Calculated properties

Calculations on a surface O atom (bonded to Ta, and to Al of the adsorbate; 0.2 Å below the adsorbate-free surface's top heavy atom) beside the adsorbed product of the step O-H* + O-AlMeCl* → (O)2AlCl* + CH4 (earlier: AlMe2Cl monomer binds at O-H and loses Me as CH4) on a-Ta₂O₅ functionalized with OH at 4.7 groups/nm² (θ = 0.79 nm⁻²) with r²SCAN+rVV10 (remark: one small patch, and a learned potential made the glass; the surface is metastable, as it has a lower form; the product may have lower forms) yield an interatomic distance between bonded O and Ta atoms of 1.89 Å and a length of the O-Al bond to the adsorbed species of 1.75 Å.